Calculated properties

tungstia (WO3) [P21/c], sheared by +1.2% between the [001] and [010] axes
functional: WC
strain energy: 0.213 meV per atom
shearing stress: 0.440 GPa

Sc2InGaN4 [Cmmm], +2.4% biaxial strain in the (100) plane
functional: PBEsol
strain energy: 16.33 meV per atom
mean in-plane stress σ∥ (positive = tensile): 9.800 GPa

AgCuCdSnSeS3 [P1], (010)-plane biaxial strain: -3%
functional: r²SCAN
strain energy: 9.634 meV per atom
mean in-plane stress σ∥ (positive = tensile): -2.167 GPa

15R-zinc monosulfide, +3.6% [11-20] uniaxial strain, lateral dimensions fixed
functional: PBEsol
strain energy: 9.408 meV per atom
uniaxial stress σ (positive in tension): 4.245 GPa

AlN [F-43m], +1.12% shear strain between [110] and [001]
functional: MACE-MPA-0 (machine-learned potential)
strain energy: 0.689 meV per atom
shearing stress: 1.844 GPa

Pt7Ni2 [P-31m], +1.6% biaxial strain in the (11-20) plane
functional: HSE12s
remark: doubtful
strain energy: 8.192 meV per atom
mean in-plane stress σ∥ (positive = tensile): 5.475 GPa

CdZnIn4O8 [R3m], +1.6% biaxial strain in (0001), no Poisson relaxation
functional: r²SCAN
remark: doubtful: two programs disagree under PBEsol
strain energy: 7.483 meV per atom

MgCu2In2S5 [Cm], +4.5% biaxial strain in (010), no Poisson relaxation
functional: PET-OMAD-S+D3(BJ) (machine-learned potential)
strain energy: 38.91 meV per atom
mean in-plane stress σ∥ (positive = tensile): 6.133 GPa

Cs2TlCl3 [Immm], (001)-plane biaxial strain: -0.75%
functional: PET-OMAD-S+D3(BJ) (machine-learned potential)
strain energy: 0.354 meV per atom
mean in-plane stress σ∥ (positive = tensile): -0.210 GPa

c-boron nitride, +3.6% [001] uniaxial strain, lateral dimensions fixed
functional: TM
strain energy: 17.84 meV per atom
uniaxial stress σ (positive in tension): 27.41 GPa

BeZn3S2Se2 [Cmm2], +1% biaxial strain in the (001) plane, other dimensions held
functional: r²SCAN
strain energy: 2.014 meV per atom
mean in-plane stress σ∥ (positive = tensile): 1.602 GPa

PbSn5Se6 [C2/m], sheared by +2.4% between the [001] and [010] axes
functional: HISS
strain energy: 1.614 meV per atom
shearing stress: 0.808 GPa

ZrTeS4 [P2/m], sheared by +3.6% between the [100] and [010] axes
functional: r2SCAN+D3(BJ)
strain energy: 0.904 meV per atom
shearing stress: 0.337 GPa

Cd6SeS3Te2 [C2], +2.4% shear strain between [100] and [010]
functional: PET-OMAD-S+D3(BJ) (machine-learned potential)
strain energy: 0.932 meV per atom
shearing stress: 0.446 GPa

D022 NbPd3, sheared by +5.4% between the [110] and [001] axes
functional: PET-MAD-S 1.6 (machine-learned potential)
strain energy: 14.30 meV per atom
shearing stress: 5.555 GPa

wurtzite BeO [P63mc], -0.75% uniaxial strain along [0001]
functional: Tersoff (force field)
strain energy: 0.637 meV per atom
uniaxial stress σ (positive in tension): -3.678 GPa

rock-salt CaO [Fm-3m], +2% biaxial strain in the (110) plane
functional: PBEsol
strain energy: 7.678 meV per atom
mean in-plane stress σ∥ (positive = tensile): 4.663 GPa

RbAu3Si [R3m], +1.5% biaxial strain in (11-20), no Poisson relaxation
functional: PBEsol
strain energy: 4.525 meV per atom
mean in-plane stress σ∥ (positive = tensile): 2.056 GPa

ZnO [P63mc], -1% biaxial strain in the (11-20) plane
functional: r²SCAN
strain energy: 1.367 meV per atom
mean in-plane stress σ∥ (positive = tensile): -1.827 GPa

CaPbHf2O6 [Imm2], +3% biaxial strain in (100), no Poisson relaxation
functional: PBEsol
remark: doubtful: two programs disagree under PBEsol
strain energy: 28.03 meV per atom

Y2NBi [P4/nmm], +2% biaxial strain in (110), no Poisson relaxation
functional: HSE06
strain energy: 10.61 meV per atom
mean in-plane stress σ∥ (positive = tensile): 3.467 GPa

Ba3SrO4 [Pm-3m], sheared by +3% between the [110] and [001] axes
functional: CHGNet 0.3.0 (machine-learned potential)
strain energy: 1.592 meV per atom
shearing stress: 0.791 GPa

Al5As2P3 [R3m], (0001)-plane biaxial strain: +1.5%
functional: r2SCAN+D4
strain energy: 5.592 meV per atom
mean in-plane stress σ∥ (positive = tensile): 2.749 GPa

gupeiite (triiron silicide), -2.4% uniaxial strain parallel to [001]
functional: PET-OMat-S (machine-learned potential)
strain energy: 3.322 meV per atom
uniaxial stress σ (positive in tension): -4.101 GPa